Simulation summary

| Crystal | System | Method | Remark | Formation energy of the most favorable site in the +2 charge state [eV] |
|---|---|---|---|---|
| O vacancy in a-InGaZnO$_4$ (quench rate 270 K/ps) | simulation cell of 168 atoms, sample ID 2, Fermi level at the conduction band bottom, energies vs. ½O$_2$ | HISS | a learned potential made the glass; not checked against measurements; corrected for the glass's own relaxation | 2.77 |